Calculated properties

At the rMS-RPBEl level, orthorhombic ZrNb₂Ti₃Ge₂Si in No. 38 (+2.4% (010) biaxial strain, out-of-plane dimension fixed) shows an electronic DOS in a window of about ±0.2 eV centered on the Fermi energy of 0.346 states/eV per atom.

At the MN12-SX level, monoclinic CoAuInSb in No. 10 shows an electronic DOS in a window of about ±0.2 eV centered on the Fermi energy of 0.249 states/eV per atom.

According to BEEF-vdW, orthorhombic Ba₃GaAlSn₂ in No. 44 has an electronic DOS in a window of about ±0.2 eV centered on the Fermi energy of 0.364 states/eV per atom.

At the rev-vdW-DF2 level, monoclinic TiMn₂Te₆ in No. 12 (+1.5% shear, axes [010] and [001]) shows an electronic DOS in a window of about ±0.2 eV centered on the Fermi energy of 0.570 states/eV per atom, a spin polarisation of the electronic states near the Fermi level of -46.22 %, a largest on-site spin moment of 2.665 Bohr magnetons, an E_strained − E_unstrained of 0.328 meV atom⁻¹ and a shear stress of 0.268 GPa.

At the HSE level, hexagonal Ti₆CuTeSe in No. 174 shows an electronic DOS in a window of about ±0.2 eV centered on the Fermi energy of 0.378 states/eV per atom.

At the WC level, trigonal InB₂P₂Sb in No. 156 shows an electronic DOS in a window of about ±0.2 eV centered on the Fermi energy of 0.126 states/eV per atom.

According to GAM, orthorhombic TiSe in No. 62 ((001) in-plane biaxial strain of -2.4%) has an electronic DOS in a window of about ±0.2 eV centered on the Fermi energy of 0.496 states/eV per atom, an E_strained − E_unstrained of 12.90 meV atom⁻¹ and an average in-plane stress (tensile positive) of -4.424 GPa.

According to HSE, trigonal Mg₂Y₃Sn in No. 164 ((0001) in-plane biaxial strain of -1.2%) has an electronic DOS in a window of about ±0.2 eV centered on the Fermi energy of 0.431 states/eV per atom.

At the optB88-vdW level, tetragonal La₂Ru₃CoZn₄ in No. 115 shows an electronic DOS in a window of about ±0.2 eV centered on the Fermi energy of 1.146 states/eV per atom and a largest on-site spin moment of 0.913 Bohr magnetons.

At the PBEsol+SOC level, cubic Pu in No. 225 (remark: not the ground state) shows an electronic DOS in a window of about ±0.2 eV centered on the Fermi energy of 4.255 states/eV per atom, a largest on-site spin moment of 3.671 Bohr magnetons, a largest single-atom μ_orb (magnitude) of 1.751 Bohr magnetons and a relative energy vs. the P21/m polymorph of 814.5 meV atom⁻¹.

At the LDA level, orthorhombic Cu₂ZnPbS₂Se₂ in No. 42 shows an electronic DOS in a window of about ±0.2 eV centered on the Fermi energy of 0.279 states/eV per atom.

According to r²SCAN, Mo2WSe6 in C2/m has an electronic DOS in a window of about ±0.2 eV centered on the Fermi energy of 0.515 states/eV per atom.

At the GGA-PBEsol level, tetragonal BaPtIrSi₂ in No. 119 shows an electronic DOS in a window of about ±0.2 eV centered on the Fermi energy of 0.419 states/eV per atom, a Voigt–Reuss–Hill shear modulus of 52.07 GPa, a Young's modulus E in the Hill approximation of 127.7 GPa, a C11 of 196.9 GPa, a C12 of 82.51 GPa and a C13 of 51.13 GPa.

At the r²SCAN+SOC level, cubic CrRu₃ in No. 221 shows an electronic DOS in a window of about ±0.2 eV centered on the Fermi energy of 0.996 states/eV per atom.

According to HSE, tetragonal Cu₂CoAl₄ in No. 123 has an electronic DOS in a window of about ±0.2 eV centered on the Fermi energy of 0.289 states/eV per atom, a Voigt–Reuss–Hill shear modulus of 67.60 GPa, a Young's modulus E in the Hill approximation of 172.4 GPa, a C11 of 246.2 GPa, a C12 of 39.33 GPa and a C13 of 94.25 GPa.

At the r²SCAN level, NiAs-type AlAs in P63/mmc (+1% biaxial strain in the (0001) plane) shows an electronic DOS in a window of about ±0.2 eV centered on the Fermi energy of 0.136 states/eV per atom, an E_strained − E_unstrained of 1.978 meV atom⁻¹ and an average in-plane stress (tensile positive) of 1.839 GPa.